Li2PbF6 (space group P-31m), (10-11) surface; HSE06, with the vacuum from r²SCAN+rVV10; HSE06 ionization potential: 11.96 eV; depth of the HSE06 conduction band minimum below the vacuum level: 6.54 eV
DyAlO3 (space group R-3c); DFT-HSE06 (remark: 4f levels left out); theoretical band-gap energy: 7.03 eV